Computed values

hexagonal BAs in P6$_{3}$/mmc by SevenNet-l3i5 (machine-learned potential) (remark: doubtful: it includes the strain energy of another functional's geometry) → formation enthalpy 0.36 eV atom⁻¹
Al2NP in P-4m2 by MACE-MPA-0 (machine-learned potential) → atomic volume 14.8 Å^3/atom
BiCl$_{3}$, two-dimensional crystal, biaxial in-plane strain ε = -2.4% by GLLB-SC → calculated min. direct gap 5.772 eV
BiSbSe$_{3}$, two-dimensional crystal, uniaxial strain of -1% parallel to the shortest primitive vector by PBEsol → calculated min. direct gap 1.018 eV
rhombohedral Fe$_{3}$RuC$_{4}$ in R3, (11$\bar{2}$0) biaxial strain, ε = -2.25% by PBE (remark: doubtful: the gap is so narrow that the bands may be inverted) → harmonic mean of the directional hole effective masses 2.293 mₑ
monoclinic SnLa$_{2}$CaO$_{6}$ in P2$_{1}$/c by MACE-MPA-0 (machine-learned potential) → lowest optical phonon frequency at Γ (imaginary shown as negative) 73.40 cm^-1
monoclinic ordered SnGe$_{0.5}$Si$_{1.5}$N$_{4}$ in C2, (001) biaxial strain, ε = -1.6% by PBEsol+D3 → calculated energy band gap 1.78 eV
hexagonal Ga$_{2}$InP$_{3}$ in P6$_{3}$mc by SevenNet-l3i5+D3(BJ) (machine-learned potential) → Voigt–Reuss–Hill shear modulus 33.14 GPa, isotropic Young's modulus in the Voigt–Reuss–Hill (VRH) scheme 85.60 GPa, elastic modulus C$_{11}$ 111.8 GPa, elastic modulus C$_{12}$ 43.61 GPa, elastic modulus C$_{13}$ 40.41 GPa, elastic modulus C$_{33}$ 146.1 GPa
orthorhombic YSc$_{2}$BAs$_{4}$ in Pmmm, at 5 GPa by PBE → calculated energy band gap 0.00 eV
cubic WRb$_{2}$Cl$_{6}$ in Fm$\bar{3}$m by PET-OMat-S (machine-learned potential) → lowest optical phonon frequency at Γ (imaginary shown as negative) 26.87 cm^-1
tetragonal IrLaGe$_{3}$ in I4mm by PET-OMat-S (machine-learned potential) → formation enthalpy -0.72 eV atom⁻¹
monoclinic NbTe$_{2}$ in C2/m, (001) biaxial strain, ε = +1.6% by PBE+D3(BJ) → density of electronic states g(E) within roughly 0.2 eV on either side of the Fermi level 0.414 states/eV per atom, energy relative to the unstrained structure 4.153 meV/atom, average of the two in-plane principal stresses (tension taken as positive) 1.881 GPa
1T-ZrTe$_{2}$ in P$\bar{3}$m1 by r2SCAN+rVV10 → electronic density of states at the Fermi level N(E$_{F}$) 0.207 states/eV per atom, mean carrier speed at the Fermi energy 3.738 10⁵ m/s
orthorhombic NiCoFeCr in Pmm2 by MACE-MPA-0 (machine-learned potential) → formation enthalpy 0.06 eV atom⁻¹
tetragonal Pb$_{2}$LaNaO$_{6}$ in P4/mmm by r2SCAN (remark: doubtful) → density of electronic states g(E) within roughly 0.2 eV on either side of the Fermi level 0.032 states/eV per atom
orthorhombic MoTi in Cmmm by PBE → density of electronic states g(E) within roughly 0.2 eV on either side of the Fermi level 1.210 states/eV per atom, mean carrier speed at the Fermi energy 4.400 10⁵ m/s